Simulation summary

At the DFT (LDA) level, ordered In₃Te₃.₅Se₀.₅ in C2/m, no. 12 (dopants close together) shows a N(E) within ~0.4 eV of EF of 0.264 states/eV per atom. According to DFT-PBEsol, Ga substituting for Sn (next to 2 C and 2 Ge) in SnSi2CGe2 in P1 (1 in 6) has a N(E) within ~0.4 eV of EF of 0.171 states/eV per atom. According to SCAN, Pt substituting for Co (PtCo) in CoSi₂ (cobalt silicide) in R3̄m, no. 166 (biaxial ε∥ = -1% on (111), doping level 1/8) has a N(E) within ~0.4 eV of EF of 0.293 states/eV per atom. At the LAK level, O substituting for N in TaMoN in P4/nmm (1 in 8) shows a N(E) within ~0.4 eV of EF of 0.254 states/eV per atom. At the DFT-PBEsol level, CuTi₂S₄ (copper titanium sulfide) in I4₁/amd, no. 141 (remark: doubtful) shows a N(E) within ~0.4 eV of EF of 0.458 states/eV per atom. According to DFT-r2SCAN, Sr in Im3̄m, no. 229 has a N(E) within ~0.4 eV of EF of 1.267 states/eV per atom. At the DFT-PBEsol level, a neutral vacancy on the Si sublattice (VSi) (next to 3 Si and 1 Sn) in GeSiSn in P3m1, no. 156 (simulation box of 24 atoms) shows a N(E) within ~0.4 eV of EF of 0.301 states/eV per atom. At the DFT-PBE level, a neutral vacancy on the Ta sublattice (VTa) in C₂SiTa in P6₃mc, no. 186 (simulation box of 32 atoms) shows a N(E) within ~0.4 eV of EF of 0.269 states/eV per atom. At the DFT-r2SCAN level, a neutral Zr antisite on the Mo site (ZrMo) in ZrMoS₄ (zirconium molybdenum sulfide) in P6̄m2, no. 187 (simulation box of 24 atoms) (remark: doubtful: the average over energy may be far from the value at the Fermi level itself, and can even change the other way) shows a N(E) within ~0.4 eV of EF of 0.290 states/eV per atom. At the DFT-PBEsol level, LiFeAs in P4/nmm shows a N(E) within ~0.4 eV of EF of 0.603 states/eV per atom, a near-EF spin polarization of -25.76 % and a largest local spin magnetic moment μ_spin of 0.310 μB. According to PW91, Pt substituting for Fe (PtFe) (8-fold site) in intermetallic Fe₅Rh₄Co in P4/m, no. 83 (20% Pt doping) (remark: doubtful: the average over energy may be far from the value at the Fermi level itself, and can even change the other way) has a N(E) within ~0.4 eV of EF of 1.031 states/eV per atom and a near-EF spin polarization of -22.37 %. At the DFT-PBEsol level, a sheet of TiVCr2O4Cl4 shows a N(E) within ~0.4 eV of EF of 0.441 states/eV per atom, a near-EF spin polarization of 78.94 %, a largest local spin magnetic moment μ_spin of 2.913 μB and a mixing enthalpy ΔH_mix with respect to VCrO₂Cl₂ and TiCrO₂Cl₂ in the same 2D structure of -16.34 meV/atom. At the rev-vdW-DF2 level, Mo2Pt3Au3 in P4mm shows a N(E) within ~0.4 eV of EF of 1.534 states/eV per atom. According to DFT-r2SCAN, LuNi₂Si₂ (lutetium nickel silicide) in I4/mmm, no. 139 (-1% biaxial strain in the (001) plane) has a N(E) within ~0.4 eV of EF of 0.592 states/eV per atom. According to DFT (LDA), a neutral O interstitial in Cu in Fm-3m (27-atom cell) has a N(E) within ~0.4 eV of EF of 0.284 states/eV per atom. At the DFT-PBEsol level, Mg substituting for Li (MgLi) in intermetallic LiHg₃ in P6₃/mmc, no. 194 (25% Mg doping, +1.2% biaxial strain in the (0001) plane) (remark: doubtful) shows a N(E) within ~0.4 eV of EF of 0.271 states/eV per atom.